At the PBEsol+DMFT level, MnAlF5 [Immm] (+2.4% biaxial strain in the (100) plane) shows a computed VBM–CBM gap of 7.33 eV.
At the r2SCAN+D3(BJ) level, α-tin monoxide (remark: doubtful: the gap is so narrow that the bands may be crossed or inverted) shows a computed VBM–CBM gap of 0.08 eV. When it is measured, the band gap is 0.7 eV (indirect, approximate).
At the hybrid DFT (HSE06) level, rhombohedral ordered Mg0.75Zn0.25S [R-3m, No. 166] shows a computed VBM–CBM gap of 2.79 eV.
At the hybrid DFT (HSE06) level, tetragonal Co2HfSi2 [I4/mmm, No. 139] shows a computed VBM–CBM gap of 0.00 eV.
According to hybrid DFT (HSE06), orthorhombic Al3Ru6TaZr2 [Cmmm, No. 65] has a computed VBM–CBM gap of 0.00 eV.
According to hybrid DFT (HSE06), orthorhombic Cd3S2Te [Imm2, No. 44] has a computed VBM–CBM gap of 1.41 eV.
At the hybrid DFT (HSE06) level, monoclinic KRbFrH3 [C2/m, No. 12] shows a computed VBM–CBM gap of 3.31 eV.
At the DFT (LDA) level, rhombohedral Te4O9 [R-3, No. 148] shows a computed VBM–CBM gap of 2.32 eV.
According to GW (G0W0 from HSE06), tetragonal Cu2MgGeSe4 [I-42m, No. 121] (+3% axial strain along [001] at fixed cross-section) has a computed VBM–CBM gap of 1.13 eV.
At the hybrid DFT (HSE06) level, monoclinic Mg2Hg4SeTe5 [Cm, No. 8] shows a computed VBM–CBM gap of 0.74 eV.
According to DD-PBE0, orthorhombic Hf2CaBaO6 [Imm2, No. 44] has a computed VBM–CBM gap of 6.27 eV.
At the PBEsol+DMFT level, monoclinic V2HfSnS8 [P2/m, No. 10] (cell parameters taken from SnHfNb2S8) shows a computed VBM–CBM gap of 0.00 eV.
At the hybrid DFT (HSE06) level, trigonal LiCsTeCl6 [P312, No. 149] (at a pressure of 2 GPa) shows a computed VBM–CBM gap of 3.81 eV.
According to RS-DDH, monoclinic HfK2Cl2I4 [C2/m, No. 12] ([001] axis strained uniaxially by +2.4%) has a computed VBM–CBM gap of 4.09 eV.
At the DFT (PBEsol) level, tetragonal Fe2MoSi [I4/mmm, No. 139] shows a computed VBM–CBM gap of 0.00 eV.
According to DFT (LDA), cubic lithium arsenide (Li3As) [Fm-3m, No. 225] has a computed VBM–CBM gap of 1.18 eV.